First-principles data

* Ga2O3 (amorphous), O vacancy holding one H (charge 0; as H on metal; the missing O was bonded to 3 Ga; nearest metals Ga at 1.8 Å, Ga at 1.9 Å, Ga at 2.1 Å, Ga at 3.1 Å and Ga at 3.3 Å): hybrid DFT (HSE06) (remark: not checked against measurements; a learned potential made the glass) energy relative to the mean of the two neighbouring charge states (positive if this form is never stable) 1.23 eV
* amorphous multicomponent oxide with In, Ga and Zn cations in a mole ratio of 1:3:6, O vacancy holding one H (charge 0; as H on metal; the missing O was bonded to 1 In and 2 Zn; nearest metals Zn at 1.8 Å, In at 2.2 Å, Zn at 2.5 Å, Zn at 2.8 Å and Zn at 3.0 Å): hybrid DFT (HSE06) (remark: not checked against measurements; a learned potential made the glass; it may ionize in a larger cell) energy relative to the mean of the two neighbouring charge states (positive if this form is never stable) 0.55 eV